{"formula": "gas-phase negative ion formation via e⁻ + CoF2 → CoF⁻ + F", "xc": "PBE0-D3(BJ)//ωB97X-D3(BJ)", "remark": "not checked against measurements", "thermochemical threshold energy at 0 K [eV]": 3.81}
{"formula": "I⁻ formation via the gas-phase ion-pair process FeI + e → I⁻ + Fe⁺ + e", "xc": "ωB97M-V//ωB97X-D3(BJ)", "remark": "not checked against measurements; a ground state's spin is unsure", "thermochemical threshold energy at 0 K [eV]": 7.08}
{"formula": "dissociative ionization of gas-phase TaOF3 by electron impact to give TaF3⁺ + O + 2e⁻", "xc": "ωB97M-V//ωB97X-D3(BJ)", "remark": "not checked against measurements", "thermochemical threshold energy at 0 K [eV]": 16.06}
{"formula": "the gas-phase dissociative electron attachment e⁻ + SiEtCl → SiCl⁻ + C2H5", "xc": "B2GP-PLYP-D3(BJ)//ωB97X-D3(BJ)", "remark": "not checked against measurements", "thermochemical threshold energy at 0 K [eV]": 1.72}
{"formula": "gas-phase ion-pair formation e⁻ + ZnCl(hmds) → ZnCl⁻ + hmds⁺ (rearranged) + e⁻", "case": "hmds: bis(trimethylsilyl)amido", "xc": "ωB97M-V//ωB97X-D3(BJ)", "remark": "not checked against measurements", "thermochemical threshold energy at 0 K [eV]": 7.35}
{"formula": "gas-phase dissociative electron attachment e⁻ + ZnMe(OCH2CF3) → ZnMe⁻ + OCH2CF3", "xc": "B2GP-PLYP-D3(BJ)//ωB97X-D3(BJ)", "remark": "not checked against measurements", "thermochemical threshold energy at 0 K [eV]": 3.27}
{"formula": "dissociative ionization of gaseous TiO(OH)2 to TiO(OH)⁺ + OH + 2e⁻ by electron impact", "xc": "ωB97M-V//ωB97X-D3(BJ)", "remark": "not checked against measurements", "thermochemical threshold energy at 0 K [eV]": 12.38}
{"formula": "gas-phase DEA channel CoBr(CO) + e⁻ → CoBr⁻ + CO", "xc": "r²SCAN-D4//ωB97X-D3(BJ)", "remark": "not checked against measurements; a ground state's spin is unsure", "thermochemical threshold energy at 0 K [eV]": 0.67}
{"formula": "gas-phase electron-impact dissociative ionization SiH2(OH)2 + e⁻ → H⁺ + SiH(OH)2 + 2e⁻", "xc": "ωB97M-V//ωB97X-D3(BJ)", "remark": "not checked against measurements", "thermochemical threshold energy at 0 K [eV]": 17.50}
{"formula": "the gas-phase dissociative ionization e⁻ + HfCl4(PMe3) → HfCl4 + PMe3⁺ + 2 e⁻", "xc": "B2GP-PLYP-D3(BJ)//ωB97X-D3(BJ)", "remark": "not checked against measurements", "thermochemical threshold energy at 0 K [eV]": 8.88}
{"formula": "gas-phase ion-pair formation e⁻ + AlCl(NEtMe) → Al(NEtMe)⁺ + Cl⁻ + e⁻", "xc": "r²SCAN-D4//ωB97X-D3(BJ)", "remark": "not checked against measurements", "thermochemical threshold energy at 0 K [eV]": 7.68}
{"formula": "gas-phase dissociative electron attachment e⁻ + Se(OEt)2 → Se(OEt)⁻ + OEt", "xc": "PBE0-D3(BJ)//ωB97X-D3(BJ)", "remark": "not checked against measurements; a structure keeps a stray imaginary mode", "thermochemical threshold energy at 0 K [eV]": 0.49}
{"formula": "gas-phase dissociative ionization e⁻ + AuMe(PH3) → AuMe⁺ + PH3 + 2 e⁻", "xc": "r²SCAN-D4//ωB97X-D3(BJ)", "remark": "not checked against measurements", "thermochemical threshold energy at 0 K [eV]": 10.99}
{"formula": "gas-phase electron-impact dissociative ionization RuCl(CO)3 + e⁻ → Cl⁺ + Ru(CO)3 + 2e⁻", "xc": "CCSD(T)//ωB97X-D3(BJ)", "remark": "not checked against measurements", "thermochemical threshold energy at 0 K [eV]": 16.33}
{"formula": "gas-phase ion-pair formation e⁻ + AlMe2(dmp) → AlMe2⁻ + dmp⁺ (rearranged) + e⁻", "case": "dmp: 3-dimethylaminopropyl", "xc": "PBE0-D3(BJ)//ωB97X-D3(BJ)", "remark": "not checked against measurements", "thermochemical threshold energy at 0 K [eV]": 8.45}
{"formula": "gas-phase dissociative ionization e⁻ + MgHEt → MgEt⁺ + H + 2 e⁻", "xc": "CCSD(T)//ωB97X-D3(BJ)", "remark": "not checked against measurements", "thermochemical threshold energy at 0 K [eV]": 9.34}